Computed values

PbSiTeO6 in #188 by r2SCAN -> Debye temperature (elastic) 412.6 K
SrNiPdSi in #186 by PET-OMat-S (machine-learned potential) -> Debye temperature (elastic) 252.7 K
Zr4HfAlN6 in #12 by r2SCAN -> Debye temperature (elastic) 537.6 K
LiLaS2 in #166 by PBEsol -> Debye temperature (elastic) 282.2 K
TiPtSi in #189 by optPBE-vdW -> Debye temperature (elastic) 395.6 K
YCuTe2 in #164 by r2SCAN -> Debye temperature (elastic) 194.2 K
La4InGa3O12 in #2 by HSE06 -> Debye temperature (elastic) 474.9 K
Ba2NiAg3Si2 in #156, using the Ba2NiCu3Si2 cell parameters by PBEsol (remark: doubtful) -> Debye temperature (elastic) 259.1 K
Al2Se3S2 in Cm, on the lattice of Ga2Se3S2 by PBEsol -> Debye temperature (elastic) 291.7 K, mh* (harmonic average over directions) 2.642 mₑ
TaCu5 in P-62m by ADP (force field) (remark: doubtful: it relaxed to a cell whose proportions differ from the given one's by over 8%) -> Debye temperature (elastic) 342.3 K
SrCaO2 in P-3m1 by PBEsol -> Debye temperature (elastic) 461.0 K
InGa5Sb3As3 in Pmm2 by SevenNet-0 (machine-learned potential) -> Debye temperature (elastic) 205.8 K
In3GaAs3Sb in #38 by PBEsol -> Debye temperature (elastic) 238.5 K
ScIn2AlN4 in P4/mmm by PBEsol -> Debye temperature (elastic) 644.2 K
Li7In in #2 by r2SCAN -> Debye temperature (elastic) 289.6 K
Rb2MgCl2Br2 in #139 by r2SCAN -> Debye temperature (elastic) 186.5 K